Simulation summary

* β-CsBiS2 (space group P21/c), (001) surface: r2SCAN+rVV10 surface energy 0.36 J/m²
* trigonal intermetallic LiMgPt<sub>2</sub>Al<sub>2</sub>(10-11) surface (space group P-3m1): DFT (r2SCAN) surface energy 1.27 J/m²
* stannite copper cadmium tin selenide(001) surface (space group I-42m): r2SCAN+rVV10 adsorption energy of CO by the try's functional -0.73 eV
* monoclinic Y<sub>12</sub>Bi<sub>3</sub>PO<sub>28</sub>(101) surface (space group C2/m): DFT (r2SCAN) surface energy 1.02 J/m²
* monoclinic cesium strontium praseodymium oxide Cs<sub>24</sub>SrPr<sub>7</sub>O<sub>24</sub> (space group Cm): r2SCAN0 volume 28.3 Å³ per atom
* orthorhombic AlHS (space group Pnnm): the RPA on parting layers (on PBEsol's orbitals, with r2SCAN+D4's spacing and relaxation) exfoliation energy by the RPA 10.1 meV/Å²
* orthorhombic zirconium niobium antimonide ZrNbSb (space group Pnma): DFT (r2SCAN) magnetic moment 0.00 μB per atom
* orthorhombic potassium hafnium oxide K<sub>2</sub>Hf<sub>2</sub>O<sub>5</sub>(101) surface (space group Pnna): DFT (r2SCAN) surface energy 0.93 J/m²
* tetragonal palladium gallium arsenide Pd<sub>5</sub>GaAs(001) surface (space group P4/mmm): DFT (r2SCAN) surface energy 1.53 J/m²
* orthorhombic intermetallic ZrNiCd (space group Cmcm): r2SCAN, harmonic lowest optical phonon at Γ (negative if imaginary) by r2SCAN 78 cm⁻¹, highest phonon at Γ without the LO shift by r2SCAN 246 cm⁻¹, lowest phonon among the waves that double the cell (negative if imaginary) by r2SCAN -20 cm⁻¹, most imaginary phonon (negative, or 0 if there is none) by r2SCAN -20 cm⁻¹, top of the phonon spectrum by r2SCAN 268 cm⁻¹
* orthorhombic Ti<sub>4</sub>BN<sub>2</sub> (space group Cmcm), Mo at infinite dilution: DFT (r2SCAN) heat of solution of Mo 0.49 eV, heat of solution of Mo at saturation 0.60 eV, change of volume by one atom of Mo -1.0 Å³
* tetragonal Sr<sub>3</sub>GeO<sub>5</sub> (space group I4cm): DFT (r2SCAN) shear modulus 51 GPa, Young's modulus 127 GPa
* černýite (CCdTS): DFT (r2SCAN) bulk modulus 72 GPa
* tetragonal barium gadolinium tantalate (Ba<sub>2</sub>GdTaO<sub>6</sub>) (space group I4/m): DFT (r2SCAN) formation energy -3.43 eV per atom
* rhombohedral lithium bismuth tin telluride LiBiSn<sub>3</sub>Te<sub>5</sub> (space group R3m): r2SCAN+rVV10 energy of the cheapest swap of two unlike atoms 0.01 eV
* LiB (space group P63/mmc), (10-10) surface: DFT (r2SCAN) work function 1.98 eV
* hexagonal thallium titanium nitride TlTi<sub>3</sub>N<sub>2</sub> (space group P6<sub>3</sub>/mmc): DFT (r2SCAN) formation energy -1.34 eV per atom
* orthorhombic intermetallic Pd<sub>5</sub>InAl<sub>2</sub>(010) surface (space group Cmmm): DFT (r2SCAN) work function 4.23 eV
* orthorhombic nickel selenide Ni<sub>2</sub>Se (space group Cmcm): r2SCAN+rVV10 (remark: the magnetic order is undecided) largest atomic moment 0.55 μB, magnetisation 0.00 T, size of the spin polarisation at Fermi level 0.00 %, lead of parallel spins over the best other order -1 meV per magnetic atom
* rhombohedral Y<sub>2</sub>SeS (space group R3m): DFT (r2SCAN) bulk modulus 87 GPa
* brookite TiO2 (space group Pbca), neutral Ti vacancy: r2SCAN+rVV10 change of the net moment by a vacancy 2 μB
* 4H-germanium, Se substitutional (Se<sub>Ge</sub>): the study of a defect in HSE06 (with r2SCAN's lattice and size correction) defect's donor level by HSE06, below the conduction-band bottom 0.18 eV, defect's deepest level by HSE06, from the nearer band edge 0.18 eV
* monoclinic intermetallic La<sub>3</sub>Ni<sub>2</sub>Ga<sub>3</sub> (space group C2/m): DFT (r2SCAN) volume 22.3 Å³ per atom
* trigonal BaCu<sub>2</sub>GeS<sub>4</sub> (space group P3<sub>1</sub>21): hybrid DFT (HSE06) formation energy -0.98 eV per atom
* monoclinic scandium hafnium silicide ScHf<sub>3</sub>Si<sub>4</sub> (space group Pm): r2SCAN+rVV10 magnetic moment 0.00 μB per atom
* cubic bismuth platinum sulfide BiPtS (space group P2<sub>1</sub>3), neutral S monovacancy (V<sub>S</sub>): DFT (r2SCAN) change of the net moment by a vacancy 0.00 μB
* trigonal cobalt aluminum arsenide CoAl<sub>35</sub>As<sub>36</sub> (space group P-3m1): DFT (r2SCAN) volume 18.0 Å³ per atom
* Sc5AsSe4 (space group Immm): r2SCAN+rVV10 (remark: 99% if the elements aren't told apart) share of the equilibrium shape on its main form of face 66 %
* monoclinic lead yttrium telluride PbY<sub>2</sub>Te<sub>4</sub> (space group C2/m): r2SCAN+rVV10 shear modulus 22 GPa, Young's modulus 52 GPa
* tetragonal barium gold scandium oxide Ba<sub>2</sub>AuScO<sub>4</sub> (space group P4/mmm): a learned potential, harmonic, on a structure that the potential relaxed and DFT didn't lowest optical phonon at Γ (negative if imaginary) by a learned potential 73 cm⁻¹, highest phonon at Γ without the LO shift by a learned potential 698 cm⁻¹, lowest phonon among the waves that double the cell (negative if imaginary) by a learned potential 22 cm⁻¹, most imaginary phonon (negative, or 0 if there is none) by a learned potential 0 cm⁻¹, top of the phonon spectrum by a learned potential 760 cm⁻¹, mean phonon frequency by a learned potential 263 cm⁻¹
* cubic lanthanum indium oxide La<sub>3</sub>In<sub>5</sub>O<sub>12</sub>(110) surface (space group Ia-3d): DFT (r2SCAN) ionization energy 5.52 eV
* alpha-arsenic(II) sulfide, Cl interstitial defect (Cl<sub>i</sub>): the study of a defect in DD-RSH-CAM (with r2SCAN+rVV10's lattice and size correction) defect's donor level by DD-RSH-CAM, below the conduction-band bottom 1.94 eV, defect's acceptor level by DD-RSH-CAM, above the valence-band top 1.14 eV, defect's deepest level by DD-RSH-CAM, from the nearer band edge 1.14 eV